TaW5 (space group Cmmm), at 6 GPa | DFT-r2SCAN | longest W–neighbour distance in the first coordination sphere: 2.753 Å | ΔV/V0: -1.912 %
V4WRu (space group Cmmm), -3% biaxial strain in the (001) plane | DFT-r2SCAN | longest W–neighbour distance in the first coordination sphere: 2.631 Å | strain along the (001) plane normal: 2.781 %